Simulation summary

Ca3SnI8 (space group P3m1), +1% biaxial strain in the (0001) plane, other dimensions held; DFT (LDA); theoretical electronic band gap 1.99 eV
monoclinic ordered Sn₀.₅Si₀.₅O₂ (space group No. 3); DFT (r2SCAN); ρ_calc 3.365 g/cm^3; avg. NN distance rNN 1.700 Å; a-axis lattice constant 5.516 Å; lattice parameter b 6.080 Å; unit cell dimension c 9.310 Å; conventional unit cell angle β 91.82 °
antifluorite disodium selenide, +1% strain applied along the [001] axis; DFT (PBE); static dielectric constant 7.4
trigonal Au₃CsSbCl (space group No. 156); DFT (PBE); ρ_calc 6.810 g/cm^3; avg. NN distance rNN 2.779 Å; a-axis lattice constant 6.297 Å; unit cell dimension c 6.256 Å; Sb-site bond length averaged over the 3 nearest neighbours 2.576 Å
tetragonal cesium sodium lanthanum chloride (space group No. 123), P = 8 GPa; DFT (PBEsol) (remark: doubtful); direction-averaged hole mass mh (harmonic mean) 3.337 m_e
MnNi (space group R-3m); DFT (PBEsol) (remark: doubtful); heat of formation 0.06 eV per atom
orthorhombic GaTh (space group No. 62), -0.75% strain applied along the [001] axis; DFT (PBEsol); DOS near EF (about ±0.4 eV) 0.883 states/eV per atom; ΔE vs. the undeformed cell 0.532 meV/atom; σ (uniaxial, tension positive) -0.930 GPa
WC-type tungsten mononitride; DFT (PBE); Debye temperature ΘD from the average sound velocity 490.8 K